Simulation summary

| Compound | Symmetry | Case | Method | Remark | Result |
|---|---|---|---|---|---|
| rutile TiO2 | P42/mnm | Cu on Ti's site, charge 0, spin 3/2, about C1 symmetry | r2SCAN on HSE06 geometries | a lower, rearranged state exists | total spin population on the Cu atoms 1.02 electrons; total spin population on the O atoms 2.01 electrons; total spin population on the Ti atoms -0.03 electrons |
| argutite (germanium(IV) oxide) | - | germanium-site copper, charge -1, spin 1, about D2h symmetry | PBEsol on HSE06 geometries | - | total spin population on the Cu atoms 0.98 electrons; total spin population on the Ge atoms 0.03 electrons; total spin population on the O atoms 1.00 electrons |
| wurtzite zinc monoxide | - | pair made of zinc-site copper and oxygen-site fluorine, charge state +1, total spin 1/2, point group approx. Cs | PBEsol on HSE06 geometries | - | total spin population on the Cu atoms 0.55 electrons; total spin population on the F atoms 0.00 electrons; total spin population on the O atoms 0.40 electrons; total spin population on the Zn atoms 0.05 electrons |
| α-quartz silicon(IV) oxide | - | silicon-site copper, charge state -2, total spin 1/2, approximate point group C2 | PBEsol on HSE06 geometries | - | total spin population on the Cu atoms 0.67 electrons; total spin population on the O atoms 0.31 electrons; total spin population on the Si atoms 0.02 electrons |
| monoclinic gallium sesquioxide | - | gallium-site copper, net charge +1, electron spin 3/2, host Ga site with 6 bonds to O averaging 2.00 Å, symmetry close to Cs | PBEsol on HSE06 geometries | not a gapped ground state in this method | total spin population on the Cu atoms 0.94 electrons; total spin population on the Ga atoms 0.01 electrons; total spin population on the O atoms 2.05 electrons |
| zinc-blende Si$_{0.5}$Ge$_{0.5}$ | F$\bar{4}$3m, cubic | silicon-site copper, spin-1/2 center in the ordered alloy, 0 charge state, symmetry close to Cs | HSE | not the lowest state that a search found; not HSE06's ground state; probably depends on the cell's size; a mean over unlike nuclei or directions; sensitive to the k-mesh | total spin population on the Cu atoms 0.16 electrons; total spin population on the Ge atoms 0.55 electrons; total spin population on the Si atoms 0.29 electrons |
| monoclinic hafnium(IV) oxide | - | hafnium-site copper, charge state 0, total spin 1/2, approximate point group C1 | HSE | a lower, rearranged state exists | total spin population on the Cu atoms 0.00 electrons; total spin population on the Hf atoms -0.03 electrons; total spin population on the O atoms 1.03 electrons |
| ordered Hf$_{0.5}$Zr$_{0.5}$O$_2$ | Pc, monoclinic | hafnium-site copper, polar orthorhombic phase, Hf and Zr in alternate (001) planes, charge -1, spin 1, about C1 symmetry | r2SCAN on HSE06 geometries | - | total spin population on the Cu atoms 0.96 electrons; total spin population on the Hf atoms 0.00 electrons; total spin population on the O atoms 1.04 electrons; total spin population on the Zr atoms 0.00 electrons |